Computed values

Task: estimate the rev-vdW-DF2 result for dissociation of CO from adsorbed Rh(acac)(CO)2, leaving Rh(acac)(CO)* and CO*, on Rh(211) with 4.5 Si per nm² precovered (1.78 nm² cell, acac: acetylacetonate) (remark: this method missed its lab check on clean surfaces' barriers).
Answer: intrinsic activation energy of the surface step, from the adsorbed reactant 0.76 eV and saddle-point energy with respect to the gaseous reactant -2.82 eV

Q: What does r²SCAN give for an O atom (neighbours Zn at 2.03 Å (which has 4 O), In at 2.07 Å (5 O), In at 2.12 Å (5 O), In at 2.42 Å (4 O); 4.47 Å from the defect) at an O vacancy holding one H (charge 0; as H on metal; the missing O was bonded to 1 In, 1 Ga and 1 Zn; nearest metals Ga at 1.7 Å, Zn at 2.2 Å, In at 2.6 Å, Zn at 3.1 Å and Zn at 3.5 Å) in InGaZnO4 in a low-density amorphous state at 5.53 g/cm³ (remark: a learned potential made the glass; this form is never the stable one in HSE06)?
A: The s-like net spin within the atom's PAW radius is 0.010 electrons and the p contribution to the atom's net spin in its projector augmented-wave (PAW) sphere is 0.056 electrons.

Q: What does HSE give for the sodium interstitial (Na_i) in Bi3SbTe6 (R-3m) (ordered alloy, chemical potentials referenced to the elemental phases) (remark: a lower state may be missing; not checked against measurements)?
A: The defect formation energy E^f for a mid-gap Fermi level is -1.04 eV, the stable charge state q at midgap E_F is 1 e and the formation energy in the +1 charge state with the Fermi level at the valence band maximum is -1.40 eV.

Q: What does LAK on r2SCAN geometries give for an O atom (bonded to 2 Ga and 1 Zn; to 2 Ga without the defect; 2.78 Å from the defect) at an O vacancy holding two H (charge 0; as two H on metals; the missing O was bonded to 2 Ga and 1 Zn; nearest metals Ga at 2.0 Å, Zn at 2.0 Å, Ga at 2.3 Å, Ga at 3.2 Å and Ga at 3.2 Å) in a-GaZnO (Ga:Zn = 2:1) (remark: such values missed their lab check; a learned potential made the glass)?
A: The ¹⁷O C_Q is 5.14 MHz.